Simulation summary

Crystal; Space group; Case; Theory; Remark; Result
Ga2S3; R-3; (11-20) surface, 9.3 Å film; r2SCAN+rVV10; doubtful: the cells may differ in a second way, such as a distortion that only some of them made, so their differences needn't come from the stated change; ionization energy 6.6 eV
Tl3InS4; I422, #97; -; vdW-DF; doubtful: the cell and its end members may not have kept one structure; energy of mixing from TlS and InS in the I4/mcm structure 98.49 meV/atom
ordered Ga0.25Al0.75Sb0.75As0.25; Pm, #6; -; PBEsol; -; theoretical band gap 0.5 eV
VWCN; R3m; (11-20) surface, 9.1 Å film; r2SCAN; -; density of states within about 0.2 eV of the Fermi level 0.567 states/eV per atom
ordered Cd0.875Hg0.125Se0.75Te0.25; Amm2, #38; Cl_Se center (site 4 of 4), sublattice concentration 1/12; PBEsol; -; "lattice constant a 4.413 Å; lattice constant b 17.53 Å; lattice constant c 12.41 Å; mean distance from the doped site to its 4 nearest neighbours 2.805 Å; change in volume per atom 1.242 %"
NbRu2Al; Fm-3m; (110) surface, 6.5 Å film; r2SCAN+rVV10; -; work function 4.6 eV
ordered Cs0.5Rb0.5Cl0.75Br0.25; Pmm2, #25; Te_Cl center (next to 4 Br, 2 Cl, 4 Cs and 4 Rb), biaxial ε_∥ = +0.8% on (100) ≡ {110}_tet, 8.33% Te; PBE; -; net spin moment of the cell 1 μB
ordered Zr0.5Ti0.5Se2; P2/m, #10; 2D form, thickness of 2 layers; PBE+D3(BJ); doubtful; density of states within about 0.2 eV of the Fermi level 0.164 states/eV per atom
Ag₂ZnO₄; I4₁/amd, tetragonal; substitutional boron on the zinc site, 1 of 4 replaced; PBEsol; -; "lattice constant a 5.719 Å; lattice constant c 10.79 Å; mean distance from the doped site to its 4 nearest neighbours 1.508 Å; change in volume per atom -3.218 %"
TiO2 (titania); -; slab cut parallel to the (001) plane, approximately 9 Å thick, with Se on the outermost O sites; PBE; -; "mean distance to the nearest neighbour 1.973 Å; height between the outermost atoms 9.732 Å; distance from a replaced site to the nearest atom of the rest of the film 2.329 Å"
ordered AlAs0.75Sb0.25; Cm, #8; V_Al^× center (site 4 of 4), +1.2% biaxial strain in the (10-10) plane of the ordered structure, 32-atom supercell; PBEsol; -; theoretical gap between filled and empty levels 0.000 eV
BN (boron nitride); Fmm2, #42; H_i^× center, 24-atom simulation cell; rev-vdW-DF2; -; largest shift of a host atom 0.351 Å